DFT results

RPBE on r²SCAN geometries run on substitutional Cu on the Nb site in amorphous NbN, mean over sites (remark: not checked against measurements; a learned potential made the glass; some hops end in hardly any well; only 2 sites gave a value; sites were chosen for an easy hop of the host's atom) finished: ΔE‡ for the hop into a neighboring Nb vacancy = 0.17 eV
PBEsol on r²SCAN geometries run on substitutional Mo on the Nb site in amorphous Ni60Nb40, mean over sites (remark: not checked against measurements; a learned potential made the glass; only 2 sites gave a value; sites were chosen for an easy hop of the host's atom) finished: ΔE‡ for the hop into a neighboring Nb vacancy = 1.22 eV